DFT results

α-nitrogen (N) / rev-vdW-DF2 / mean atomic volume: 20.8 Å³ per atom
Nb<sub>3</sub>WSe<sub>6</sub> (#146) / DFT (PBEsol) (remark: doubtful: it relaxed to a cell whose proportions differ from the given one's by over 8%) / average DOS within approximately ±0.2 eV of the Fermi level: 0.657 states/eV per atom
Sn<sub>2</sub>PSe<sub>2</sub> (#166), uniaxial strain ε = -1.6% along [11-20] / vdW-DF-cx / calculated energy gap: 0.00 eV
Ag2CdSiSe4 (I-42m) / r2SCAN meta-GGA / electron band mass: 0.12 m_e
RbMgInTe2 (Cmme) / vdW-DF3-opt2 / formation enthalpy: -0.62 eV/atom
GaN (P63/mmc) / DFT-LDA / calculated energy gap: 1.22 eV [measured: GaN (2H, P63mc): band gap = 3.39 eV (direct)]
ZrIrPb (#189) / DFT (PBEsol) / average DOS within approximately ±0.2 eV of the Fermi level: 0.218 states/eV per atom / Voigt–Reuss–Hill shear modulus: 53.92 GPa / isotropic Young's modulus in the Voigt–Reuss–Hill (VRH) scheme: 145.6 GPa / C11: 242.1 GPa / C12: 150.3 GPa / C13: 126.2 GPa
MgCu2F6 (P-31m) / r2SCAN+SOC / calculated energy gap: 0.00 eV
Mg<sub>3</sub>BN<sub>3</sub> (#123), (001) plane strained biaxially by -1% / DFT (PBEsol) / optical absorption threshold at 10 per micron: 3.301 eV / reflectivity R(λ = 589 nm): 15.95 % / n(589 nm): 2.324 / extinction coefficient at 589 nm: 0.110 / n(193 nm): 2.509 / extinction coefficient at 193 nm: 0.995
Y<sub>3</sub>InN (#221), lattice fixed to that of Y<sub>3</sub>TiN / DFT (PBEsol) / bulk elastic modulus: 95 GPa
B2 PdAl (#221), (001) plane strained biaxially by +1.6% / optB88-vdW / average DOS within approximately ±0.2 eV of the Fermi level: 0.326 states/eV per atom / average Fermi velocity: 10.37 10⁵ m/s
CH<sub>6</sub>N<sub>4</sub>O<sub>4</sub> (#14), P = 2 GPa / r2SCAN+D3(BJ) (remark: doubtful) / electron band mass: 4.54 m_e
CdGeO<sub>3</sub> (#167) / MACE-MPA-0 (machine-learned potential) / bulk elastic modulus: 177 GPa
Cr<sub>4</sub>Cu<sub>2</sub>CN (#25), uniaxial strain ε = +1.5% along [001] / DFT (PBEsol) (remark: doubtful) / average DOS within approximately ±0.2 eV of the Fermi level: 0.748 states/eV per atom / spin polarization near the Fermi level: -1.27 % / largest single-site spin moment (m<sub>max</sub>): 0.787 Bohr magnetons / total energy per atom referenced to zero strain: 2.653 meV/atom / uniaxial stress σ (positive in tension): 5.338 GPa
IrCuC<sub>4</sub> (#65) / DFT (PBEsol) / lowest zone-center optical phonon frequency (negative if imaginary): 98.40 cm⁻¹
Sr<sub>2</sub>CN<sub>2</sub>Cl<sub>2</sub> (#164) / DFT (PBEsol) / electron band mass: 0.74 m_e
Al<sub>2</sub>NP (#51) / r2SCAN meta-GGA / calculated energy gap: 0.72 eV
BeCd2Se2Te (P3m1) / SCAN0 / mean atomic volume: 26.2 Å³ per atom
CaSc<sub>2</sub>TiP<sub>4</sub> (#10) / SCAN+rVV10 / average DOS within approximately ±0.2 eV of the Fermi level: 0.155 states/eV per atom
Nb<sub>4</sub>Ga<sub>3</sub> (#191) / r2SCAN meta-GGA / formation enthalpy: -0.31 eV/atom
Ga3AlNSb3 (R3m) / r2SCAN meta-GGA / formation enthalpy: 0.06 eV/atom
SrPbW2O8 (I-4), on the lattice of BaSrW2O8 / GAM / electron band mass: 1.29 m_e
CaFeCl5 (C2/c) / r2SCAN meta-GGA (remark: not the ground state) / average Fe-site bond length (6 nearest neighbors): 2.386 Å
wurtzite-stannite Cu<sub>2</sub>CdSiS<sub>4</sub>, (010) plane strained biaxially by -0.75% / SevenNet-l3i5 (machine-learned potential) / total energy per atom referenced to zero strain: 0.772 meV/atom / average in-plane stress (σ<sub>xx</sub> + σ<sub>yy</sub>)/2 (tensile > 0): -0.844 GPa
Rn (#194) / rVV10 / mean atomic volume: 58.8 Å³ per atom
BaHfSn<sub>2</sub>O<sub>6</sub> (#99) / MACE-MPA-0 (machine-learned potential) / formation enthalpy: -2.48 eV/atom
CdI2-type SiS2 (P-3m1) / DFT-LDA / structural energy difference relative to the P6322 form: -286.0 meV/atom
TiMn<sub>2</sub>In (#123), lattice fixed to that of TiMn<sub>2</sub>Al / WC / magnetic moment per atom: 0.70 μB/atom
Li7TaO6 (R3), +0.75% shear strain between [0001] and [11-20] / r2SCAN meta-GGA / optical absorption threshold at 10 per micron: 5.269 eV / reflectivity R(λ = 589 nm): 9.473 % / n(589 nm): 1.889 / extinction coefficient at 589 nm: 0.000 / n(193 nm): 1.817 / extinction coefficient at 193 nm: 1.177
BeMn<sub>3</sub>Te<sub>4</sub> (#115), uniaxial strain ε = +2.25% along [110] / r2SCAN meta-GGA / magnetic moment per atom: 0.00 μB/atom
CTe<sub>2</sub> (#205) / r2SCAN+rVV10 / harmonic mean of the directional hole effective masses: 0.663 m_e / Voigt–Reuss–Hill shear modulus: 3.34 GPa / isotropic Young's modulus in the Voigt–Reuss–Hill (VRH) scheme: 8.86 GPa / C11: 12.26 GPa / C12: 6.57 GPa
LaZnSi<sub>2</sub> (#11), uniaxial strain ε = -0.75% along [100] / AM05 / calculated energy gap: 0.00 eV